Simulation summary

monoclinic ordered Sn₀.₅Ge₀.₅ (#11), Snᵢ×, 24-atom host supercell by r2SCAN → density of states within about 0.4 eV of the Fermi energy 0.208 states/eV per atom
rhombohedral NbMoS₄ (#160), V_Nb×, 24-atom host supercell by PBE+D3(BJ) → density of states within about 0.4 eV of the Fermi energy 0.290 states/eV per atom
trigonal HfWC (#156), B_C, substituted fraction x = 1/9 by PBEsol → density of states within about 0.4 eV of the Fermi energy 0.512 states/eV per atom
hexagonal WRh₃ (#194), Nᵢ×, +1% biaxial strain in the (0001) plane, 24-atom supercell by AM05 → density of states within about 0.4 eV of the Fermi energy 0.772 states/eV per atom
VTaC2 (R-3m), Nb substituting for Ta, 1 in 7 by r2SCAN → density of states within about 0.4 eV of the Fermi energy 0.420 states/eV per atom
orthorhombic aluminum antimonide (AlSb) (#63), Sb_Al×, 32-atom host supercell by r2SCAN → density of states within about 0.4 eV of the Fermi energy 0.343 states/eV per atom
ThGeSe (I4/mmm), neutral O interstitial, 30-atom cell by r2SCAN (remark: doubtful: the cells may differ in a second way, such as a distortion that only some of them made, so their differences needn't come from the stated change) → density of states within about 0.4 eV of the Fermi energy 0.130 states/eV per atom
HfTi2N3 (I4/mmm) by PW91 → density of states within about 0.4 eV of the Fermi energy 0.377 states/eV per atom
trigonal Ti₂NbMoN₄ (#164), Mo_Nb×, 32-atom host supercell by PBEsol → density of states within about 0.4 eV of the Fermi energy 0.560 states/eV per atom
trigonal TiPtS₄ (#164) by SCAN → density of states within about 0.4 eV of the Fermi energy 0.180 states/eV per atom
hexagonal CaFeOS (#186) by r2SCAN+rVV10 (remark: not the ground state) → density of states within about 0.4 eV of the Fermi energy 0.486 states/eV per atom, degree of spin polarisation around E_F -99.96 %, maximum local spin moment 3.111 μB
monoclinic CuZnS₄ (#14) by r2SCAN → density of states within about 0.4 eV of the Fermi energy 0.335 states/eV per atom
tetragonal Sr₂TiMoO₆ (#87), Fe_Ti, substituted fraction x = 1/4 by PBE → density of states within about 0.4 eV of the Fermi energy 0.290 states/eV per atom, degree of spin polarisation around E_F -20.54 %, maximum local spin moment 3.589 μB
W2TiMoSi8 (P-1) by PBEsol → density of states within about 0.4 eV of the Fermi energy 0.287 states/eV per atom
tetragonal Be₈Cu₂MgCd (#115), Pd_Cu, substituted fraction x = 1/8 by PBE (remark: doubtful) → density of states within about 0.4 eV of the Fermi energy 0.152 states/eV per atom
B2 AlRh, Mo_Al, Mo doping level: 25% by PBEsol → density of states within about 0.4 eV of the Fermi energy 0.901 states/eV per atom, degree of spin polarisation around E_F 25.04 %, M_tot per cell 1.567 μB, maximum local spin moment 0.804 μB